aluminum tantalate (space group No. 12) | r2SCAN meta-GGA | net moment 0.0 μB/atom
BaFe2Te4 (space group I4/m) | r²SCAN+rVV10 | net moment 0.0 μB/atom
CuAs2O3Cl (space group P6mm) | r²SCAN+rVV10 | net moment 0.0 μB/atom
GdMg4Rh5 (space group No. 83) | r2SCAN meta-GGA | net moment 0.7 μB/atom
ScWIr2B2 (space group No. 189) | r2SCAN meta-GGA | net moment 0.0 μB/atom
Cu3PSeS3 (space group No. 7) | r²SCAN+rVV10 | net moment 0.0 μB/atom
rhenium(III) oxide (space group No. 167) | DFT (PBE) | net moment 0.0 μB/atom
cesium lead bromide (space group No. 194) | HSEsol | net moment 0.0 μB/atom